We ran rVV10 on orthorhombic Zr2Fe8Si3Ge [No. 38] (remark: doubtful: it includes the strain energy of another functional's geometry) and found that its energy of mixing from ZrFe4Si2 and ZrFe4Ge2 in the P42/mnm structure is 1.390 meV/atom.